Computed values

Crystal & Space group & Case & Method & Result \\
\hline
wurtzite ZnS & P6$_3$mc & [0001] axis strained uniaxially by +2.4% & PBE & strain energy E$_s$ 4.142 meV/atom; uniaxial tensile stress (negative in compression) 2.800 GPa \\
GaBPSb & P3m1 & +4.5% biaxial strain in the (0001) plane & MACE-MPA-0+D3(BJ) (machine-learned potential) & strain energy E$_s$ 43.05 meV/atom; average in-plane stress (σ$_{xx}$ + σ$_{yy}$)/2 (tensile > 0) 6.914 GPa \\